According to r2SCAN meta-GGA, La8Pt17Sb14(101) surface [I4cm] (remark: on the PtSb side of (101), with the saddle 0.84 eV below the gas) has a r2SCAN H2S(g) dissociative chemisorption barrier of 0.00 eV. According to r2SCAN meta-GGA, Fe2Pt3(100) surface [Fdd2] (remark: on (100), with the saddle 0.57 eV below the gas) has a r2SCAN H2S(g) dissociative chemisorption barrier of 0.00 eV. According to r2SCAN meta-GGA, Pt4Cu3Si(114) surface [I4/mmm] (remark: on (114), with the saddle 0.70 eV below the gas) has a r2SCAN H2S(g) dissociative chemisorption barrier of 0.00 eV. According to r2SCAN meta-GGA, Pd3Ag(114) surface [I4/mmm] (remark: on (114), with the saddle 0.77 eV below the gas) has a r2SCAN H2S(g) dissociative chemisorption barrier of 0.00 eV.